formula & space group & case & functional & remark & result \\
\hline
amorphous phase of In-Ga-Zn-O with 3:2:1 cation stoichiometry & - & Zn atom (bonded to 4 O; 2.67 Å from the defect) at interstitial H (charge -1; as H on metal; nearest metals In at 1.9 Å, In at 1.9 Å, Zn at 2.7 Å, In at 3.2 Å and In at 3.3 Å) & LAK on r²SCAN geometries & such values missed their lab check; a learned potential made the glass; usually not the lowest form at this charge & ⁶⁷Zn quadrupole coupling constant (C_Q) 22.3 MHz \\
a-Al2O3 with a surface OH coverage of 7.2 per nm² & - & reaction O-H* + MoCp2H2 → O-MoH(C5H5)2* + H2 (MoCp2H2 = bis(cyclopentadienyl)dihydridomolybdenum), A = 1.11 nm² per cell & r²SCAN+rVV10 & not checked against measurements; one patch of a glass that a learned potential made; the slab has a lower form & energy of the separated products relative to the separated reactants -0.11 eV \\
an extra Cu atom in organosilicate glass (SiCOH) with one methyl group to each Si & - & mean over cells' lowest sites & r²SCAN+rVV10 on r²SCAN geometries & not checked against measurements; the glass is a bond-switching model & (-/+) transition level above the valence band 3.77 eV \\
B-Ta2O5 & C2/c & N on O's site, on the 8f site with 2 Ta neighbours at a mean 1.92 Å & DFT (r2SCAN) & - & N_unpaired (q = +5) 0.0; N_unpaired (q = +3) 0.0; N_unpaired (q = +2) 1; N_unpaired (q = +1) 0.0; N_unpaired (q = -1) 0.0 \\
AlMe2Cl adsorbed on bare anatase TiO2(001) & - & associative (non-dissociative) adsorption at 0.78 nm⁻² & ωB97M-V//r²SCAN+rVV10 & not checked against measurements; the real surface's reconstruction is left out; at best metastable, as a reacted form is lower in r2SCAN+rVV10 & energy of adsorption from one-half of an isolated [(CH3)2AlCl]2 molecule -2.42 eV \\
Mo(HCl)(NH2)Cl2 adsorbed on Mo/N-terminated β-Mo2N(001) & - & - & RPBE//rev-vdW-DF2 & the same calculation in rev-vdW-DF2 missed its lab check; some starts fell apart, so it may be short-lived & reaction energy to form it from solid molybdenum and gaseous HCl, NH3 and H2 -2.52 eV \\
wurtzite GaN & P63mc & Cd on Ga's site, charge -1, no free-carrier scattering, 1e20 defects/cm³, averaged over directions & PBEsol (partly with r²SCAN force constants) + T-matrix and Boltzmann transport & the same calculation in r2SCAN missed its lab check on dopants that give free carriers; the defect's scattering is probably a little low & phonon thermal conductivity at room temperature with defect-induced force-constant changes but no mass difference 146 W/mK \\
ScSi & Cmcm & vacancies created by randomly removing Si atoms, 6.2 defects per 100 lattice sites, i.e. 12% of the Si sublattice & DFT-PBEsol & - & ρ 3.31 g/cm3; volumetric strain with respect to the ideal crystal with an equal number of sites (error bar of at least 0.5 percentage points) -1.2 % \\
amorphous phase of In-Ga-Zn-O with 10:1:1 cation stoichiometry & - & In atom (bonded to 6 O; 2.53 Å from the defect) at interstitial H (charge -1; as a hydroxyl; nearest metals In at 2.4 Å, In at 2.5 Å, In at 2.5 Å, In at 2.6 Å and In at 3.1 Å) & HSE06 on r²SCAN geometries & such values missed their lab check, which had only other elements; a learned potential made the glass; it may ionize in a larger cell; metals trap two of the electrons, and in HSE06 such forms are almost never as stable as charge +1; includes a lasting rearrangement of the glass & C_Q (e²qQ/h) of ¹¹⁵In -167 MHz \\
Al2O3/Al0.25Ga0.75N(0001) stack & - & O atom (bonded to 3 Al at 1.75 to 1.89 Å; 5.3 Å from the defect's centre; 3.4 Å into the amorphous Al2O3 from the interface at the Ga face (0001) of Al0.25Ga0.75N) at an O vacancy (charge +1; spin moment 1 μB; 4.8 Å into the amorphous Al2O3 from the interface at the Ga face (0001) of Al0.25Ga0.75N) in a stack & PBEsol ΔSCF on HSE06 geometries & atoms' shifts narrowly missed their lab check; one small model of the interface; the glass has partly ordered; the mean of any spin-split line; atoms move off their sites & O 1s CLS vs. mean BE inside defect-free a-Al2O3 0.25 eV \\
wurtzite AlN & P63mc & interstitial Mg, in the q = +2 charge state & DFT (r2SCAN) & - & on-site spring constant k_min of magnesium in the most compliant direction 16.5 eV/Å²; intermediate principal on-site spring constant k_mid of magnesium 22.8 eV/Å²; maximum principal value of the onsite force-constant tensor Φii of the magnesium atom 22.8 eV/Å² \\
In in place of one Al atom 5.4 Å below the Al-terminated Al3Ti(110) surface & - & - & BEEF-vdW on rescaled rev-vdW-DF2 geometries & the same calculation in rev-vdW-DF2 missed its lab check on pure metals & reaction energy of In-for-Al substitution by InH3 gas, with 3/2 H2(g) and solid Al as by-products -1.07 eV \\